Simulation summary

At the RPBE//rev-vdW-DF2 level, the reaction CH3CO* → CH3C* + O* on Mo(321) shows an ETS − EIS, with the adsorbed reactant as initial state of 0.29 eV.
According to rev-vdW-DF2, the reaction CH3C(CH2)C(CH3)CH3* → dmbd* + H* on Al-terminated RuAl(100) (dmbd: 2,3-dimethylbutadiene) (remark: this method missed its lab check) has an ETS − EIS, with the adsorbed reactant as initial state of 1.16 eV.
According to r2SCAN+rVV10//rev-vdW-DF2, CH3CH(a) → CH3(a) + CH(a) on the ruthenium (10-15) surface (remark: the same calculation in rev-vdW-DF2 missed its lab check) has an ETS − EIS, with the adsorbed reactant as initial state of 0.92 eV.
At the r2SCAN+rVV10//rev-vdW-DF2 level, the reaction SiHCl2* → SiHCl* + Cl* on Co/Si-terminated CoSi(100) (remark: the same calculation in rev-vdW-DF2 missed its lab check; the slab's lower magnetic state isn't used) shows an ETS − EIS, with the adsorbed reactant as initial state of 0.19 eV.
According to r2SCAN+rVV10//rev-vdW-DF2, CCHCHCHC(ads) → CHCHCHC(ads) + C(ads) on Rh(111) (remark: the same calculation in rev-vdW-DF2 missed its lab check; the slab's lower magnetic state isn't used) has an ETS − EIS, with the adsorbed reactant as initial state of 1.68 eV.
According to rev-vdW-DF2, the reaction SiHF3* → SiF3* + H* on Si-terminated IrSi(011) (axes b < a < c) (remark: this method missed its lab check) has an ETS − EIS, with the adsorbed reactant as initial state of 0.08 eV and a transition-state energy relative to the gas-phase reactant of -0.16 eV.
According to r2SCAN+rVV10//rev-vdW-DF2, the reaction Si2H6* → SiH3SiH2* + H* on Ni/Si-terminated NiSi(111) precovered with 2.6 Si per nm² (1.16 nm² cell) (remark: the same calculation in rev-vdW-DF2 missed its lab check on clean surfaces' barriers) has an ETS − EIS, with the adsorbed reactant as initial state of 0.23 eV, a reverse barrier referenced to the products adsorbed separately of 1.19 eV and a transition-state energy relative to the gas-phase reactant of -0.14 eV.
According to rev-vdW-DF2, F transfer from adsorbed Al(N(CH3)2)2F to the Al-terminated Al3Ti(110) surface to leave adsorbed Al(N(CH3)2)2 (remark: this method missed its lab check) has an ETS − EIS, with the adsorbed reactant as initial state of 0.60 eV and a transition-state energy relative to the gas-phase reactant of -2.24 eV.
At the optB88-vdW//rev-vdW-DF2 level, the reaction cyclo[CH(SiI2)CHCHCHCH]* → cyclo[CH(SiI)CHCHCHCH]* + I* on Si-terminated CoSi2(111) (remark: the same calculation in rev-vdW-DF2 missed its lab check; the saddle has no imaginary mode on a rigid slab) shows an ETS − EIS, with the adsorbed reactant as initial state of 0.06 eV.
At the RPBE//rev-vdW-DF2 level, the decomposition of surface-bound Ta(C2H4)F4 to surface-bound TaF4 and C2H4 on aluminum-terminated Al3Ta(110) shows an ETS − EIS, with the adsorbed reactant as initial state of 0.80 eV.
At the rev-vdW-DF2 level, SiCl_ads → Cl_ads + Si_ads on the (111) surface of iridium (remark: this method missed its lab check) shows an ETS − EIS, with the adsorbed reactant as initial state of 0.93 eV.
According to rev-vdW-DF2, Ti(NH2)I* dissociation into TiI* and NH2* on the N/Ti-terminated TiN(100) surface (remark: this method missed its lab check) has an ETS − EIS, with the adsorbed reactant as initial state of 1.98 eV.